When cubic rubidium cadmium vanadium chloride (Rb2CdVCl6) in Fm-3m is calculated with r²SCAN+U+rVV10 shifted to the HSE06 gap, the onset of direct absorption at 10 per μm is 5.76 eV, the direct absorption at 589 nm is 0.00 per μm and the efficiency of an ideal solar cell 0.5 μm thick by direct absorption is 0.1 %. When perovskite RbVF3 is calculated with r²SCAN+U shifted to the HSE06 gap, the onset of direct absorption at 10 per μm is 5.83 eV, the direct absorption at 589 nm is 0.00 per μm and the efficiency of an ideal solar cell 0.5 μm thick by direct absorption is 0.0 %. When Fr2LiBiI6 in Fm-3m is calculated with r²SCAN+rVV10 shifted to the HSE06 gap, the onset of direct absorption at 10 per μm is 3.18 eV, the direct absorption at 589 nm is 0.00 per μm and the efficiency of an ideal solar cell 0.5 μm thick by direct absorption is 3.0 %. When cubic rubidium scandium plutonium oxide (Rb2ScPuO6) in Fm-3m is calculated with r²SCAN shifted to the HSE06 gap, the onset of direct absorption at 10 per μm is 2.87 eV, the direct absorption at 589 nm is 0.00 per μm and the efficiency of an ideal solar cell 0.5 μm thick by direct absorption is 6.5 %. When hexagonal Hf2I3Br3 in P-62m is calculated with r²SCAN+rVV10 shifted to the HSE06 gap, the onset of direct absorption at 10 per μm is 1.09 eV and the efficiency of an ideal solar cell 0.5 μm thick by direct absorption is 14.6 %. When cubic hafnium oxide is calculated with r²SCAN shifted to the HSE06 gap, the onset of direct absorption at 10 per μm is 6.24 eV, the direct absorption at 589 nm is 0.00 per μm and the efficiency of an ideal solar cell 0.5 μm thick by direct absorption is 0.0 %. We ran r²SCAN+U shifted to the HSE06 gap on cubic strontium manganese hafnium oxide (Sr2MnHfO6) in Fm-3m and found that its onset of direct absorption at 10 per μm is 4.00 eV, its direct absorption at 589 nm is 0.00 per μm and its efficiency of an ideal solar cell 0.5 μm thick by direct absorption is 0.1 %. When BaRuV2O8 in P-3 is calculated with r²SCAN shifted to the HSE06 gap, the onset of direct absorption at 10 per μm is 1.95 eV and the efficiency of an ideal solar cell 0.5 μm thick by direct absorption is 14.8 %.